Computed values

[LAK] interstitial O in a stack of amorphous HfO2 between W(110) electrodes with 6.2 more O per nm², 1.4 Å from the electrode's outer plane at interface 2, 8.8×10¹³ per cm² (remark: one site in one model; not checked against measurements): ΔEf at the gate-electrode Fermi level, O2 molecules as reference = -4.27 eV
[rev-vdW-DF2] SiO adsorbed on Al/Co-terminated CoAl(110): nearest surface Al distance from adsorbate O = 1.90 Å, nearest surface Co distance from adsorbate O = 2.11 Å, nearest surface Co distance from adsorbate Si = 2.22 Å, nearest surface Al distance from adsorbate Si = 2.69 Å, intramolecular O–Si bond length of the adsorbed species = 1.70 Å
[DFT-r2SCAN] 180-degree domain wall on (11-20) in R3c-phase LiNbO3, Y domain wall, εxx = εyy = +2% with z along the polar axis (remark: not checked against measurements): EDW = 161.8 mJ/m², domain-wall migration barrier per unit area = 37.0 mJ/m², polarization change from one side of the DW to the other = 160.5 μC cm⁻²
[ωB97M-V/SMD//B3LYP-D4] INT2 for aqueous H3PO4-assisted Si–N hydrolysis of the Si3N4 model cluster Si(NH2)3-NHSi(NH2)3, 3 further explicit waters, etchant at 1 mol/L, associative path; at this point: adduct: Si-N WBO (bond to leaving group) = 0.66, IAO atomic charge at the Si centre = 1.72 e, IAO-derived partial atomic charge on the N being displaced = -1.20 e, bond order (Wiberg) of the new Si–O linkage = 0.56
[DFT-r2SCAN] layered hexagonal (held flat) AlN with B on 12.5% of the cation sites and Y on 12.5% of the cation sites, stress-free, one quasi-random Al36B6Y6N48 cell (remark: not checked against measurements): a = 3.373 Å, c-axis lattice parameter = 4.296 Å
[transition-state theory on r²SCAN+rVV10] Cu2O(100) with 5.6 bridging OH per nm² (a model of copper's native oxide), reaction Ru(PhEt)(Et-chd) → C16H21Ru* + H* (by C-H scission; Ru(PhEt)(Et-chd) = (1-ethyl-1,4-cyclohexadiene)(ethylbenzene)ruthenium), 1.43 nm² cell, gas at 10 Pa (remark: this method missed its lab check on sticking probabilities; a by-product's leaving isn't counted; a lower path may exist; crowded by its periodic images; the product can fall back, so it assumes a further step that takes 1 s; with estimated vibrations): common logarithm of the net per-site reaction rate in s⁻¹ at 150 °C, competition from other reactions ignored = -16.9, common logarithm of the net per-site reaction rate in s⁻¹ at 250 °C, competition from other reactions ignored = -16.7, common logarithm of the net per-site reaction rate in s⁻¹ at 350 °C, competition from other reactions ignored = -16.6, common logarithm of the net per-site reaction rate in s⁻¹ at 450 °C, competition from other reactions ignored = -16.5
[r²SCAN on r²SCAN+rVV10 geometries] anatase TiO2(001) hydroxylated to 4.7 terminal OH groups/nm², N atom (in C4H12N2Ti; bonded to 2 C and Ti) of the adsorbed product of the step O-H* + O-Ti(NMe2)3* → (O)2Ti(NMe2)2* + HNMe2 (earlier: Ti(NMe2)4 binds at O-H and loses NMe2 as HNMe2), adsorption density 0.78 nm⁻² (remark: the real surface's full reconstruction is left out; the product may have lower forms): Bader charge on N in the ground state = -1.19 e, final-state Bader charge of N, including the core-hole charge = -1.18 e, adsorbate Bader electron gain in the core-hole state (overstates charge transfer) = 0.31
[rev-vdW-DF2//r²SCAN+rVV10] otherwise clean silicon (001)-(2×1) surface whose top atomic layer is germanium, reaction GeH2* → GeH* + H* (decomposition of an adsorbed fragment; the group's H moves to a surface Ge atom that is bonded to its site) bridging neighbouring atoms of two dimers in one row (Ge and Ge), lateral cell area of 2.36 nm² (remark: r2SCAN+rVV10 missed its lab check on barriers; a lower path may exist; the reference surface relaxed to a lower form): reaction barrier = 0.95 eV, reverse reaction barrier = 0.97 eV